Li2VNbO6 (P4/m); r²SCAN; D_calc: 4.051 g cm⁻³; mean nearest-neighbor separation: 1.968 angstrom; a-axis lattice constant: 5.213 angstrom; cell length c: 3.827 angstrom; ⟨dNN⟩ (V site, 6-fold coordination): 1.878 angstrom
InGa2AlS6 (R3); GGA-PBEsol; D_calc: 4.219 g cm⁻³; mean nearest-neighbor separation: 2.403 angstrom; a-axis lattice constant: 6.215 angstrom; cell length c: 16.72 angstrom; ⟨dNN⟩ (S site, 4-fold coordination): 2.488 angstrom
Ga4PAsSb2 (P1), P1 order with 58% unlike pairs; GGA-PBE; D_calc: 5.027 g cm⁻³; mean nearest-neighbor separation: 2.492 angstrom; a-axis lattice constant: 7.248 angstrom; cell parameter along the b axis: 8.376 angstrom; cell length c: 8.378 angstrom
ZrScPb2 (Pmmm); LDA; D_calc: 10.10 g cm⁻³; mean nearest-neighbor separation: 3.006 angstrom; a-axis lattice constant: 4.203 angstrom; cell parameter along the b axis: 4.299 angstrom; cell length c: 5.012 angstrom; ⟨dNN⟩ (Sc site, 12-fold coordination): 3.193 angstrom
BaSrZr2Te6 (P-6m2); GGA-PBEsol; D_calc: 5.980 g cm⁻³; mean nearest-neighbor separation: 3.062 angstrom; a-axis lattice constant: 7.627 angstrom; cell length c: 6.466 angstrom; ⟨dNN⟩ (Te site, 2-fold coordination): 2.874 angstrom
ordered TiHg0.5Cd0.5 (Fm-3m); GGA-PBE; D_calc: 8.978 g cm⁻³; mean nearest-neighbor separation: 2.906 angstrom; a-axis lattice constant: 6.712 angstrom; ⟨dNN⟩ (Ti site, 8-fold coordination): 2.906 angstrom
TiAlI6 (R3); rVV10; D_calc: 4.851 g cm⁻³; mean nearest-neighbor separation: 2.808 angstrom; a-axis lattice constant: 7.062 angstrom; cell length c: 19.89 angstrom; ⟨dNN⟩ (Al site, 6-fold coordination): 2.807 angstrom
TaGe2Sb (R3m); GGA-PBEsol; D_calc: 9.220 g cm⁻³; mean nearest-neighbor separation: 2.635 angstrom; a-axis lattice constant: 3.672 angstrom; cell length c: 20.73 angstrom; ⟨dNN⟩ (Ta site, 7-fold coordination): 2.760 angstrom
hercynite (FeAl2O4), +1.5% equibiaxial strain in (001); GGA-PBEsol; D_calc: 4.252 g cm⁻³; mean nearest-neighbor separation: 1.919 angstrom; shortest Fe–neighbor distance in the first coordination shell: 1.976 angstrom; largest Fe–ligand distance in the first coordination shell: 1.976 angstrom; out-of-plane strain normal to (001): -1.851 % [measured: unstrained FeAl2O4 (spinel, Fd-3m): density = 4.26 g/cm³ (X-ray density from cell)]
HfOTe (P3m1); r²SCAN+rVV10; D_calc: 9.010 g cm⁻³; mean nearest-neighbor separation: 2.379 angstrom; a-axis lattice constant: 3.567 angstrom; cell length c: 5.388 angstrom; ⟨dNN⟩ (Hf site, 6-fold coordination): 2.502 angstrom
ordered GeS1.5Se0.5 (Imm2); GGA-PBEsol; D_calc: 4.467 g cm⁻³; mean nearest-neighbor separation: 2.430 angstrom; a-axis lattice constant: 6.841 angstrom; cell parameter along the b axis: 7.056 angstrom; cell length c: 9.870 angstrom; ⟨dNN⟩ (Ge site, 6-fold coordination): 2.451 angstrom
LaLuGa2O6 (I-42m); r²SCAN; D_calc: 8.141 g cm⁻³; mean nearest-neighbor separation: 2.040 angstrom; a-axis lattice constant: 5.386 angstrom; cell length c: 7.725 angstrom; ⟨dNN⟩ (Ga site, 6-fold coordination): 1.960 angstrom